We ran r²SCAN+rVV10 on a slab model of the antipolar orthorhombic Pbca Hf0.5Zr0.5O2 (100) surface (free-standing, 6 cation layers) (hkl relative to a 10.0 Å × 5.2 Å × 5.1 Å cell, alternating Hf and Zr cation planes, each surface covered with 1 NH3 per 27 Å² cell) (remark: not checked against measurements) and found that its distance between cation planes 1 and 2, counting inward from the surface (average of top and bottom faces) is 2.271 Å, its distance between cation planes 2 and 3, counting inward from the surface (average of top and bottom faces) is 2.702 Å and its distance between cation planes 3 and 4, counting inward from the surface (average of top and bottom faces) is 2.309 Å.